Computed values

HfZrPt12Ag2 [I4/mmm]
functional: r2SCAN
remark: doubtful: it includes the strain energy of another functional's geometry
energy of mixing from HfPt6Ag and ZrPt6Ag in the Cmmm structure: -0.002 meV/atom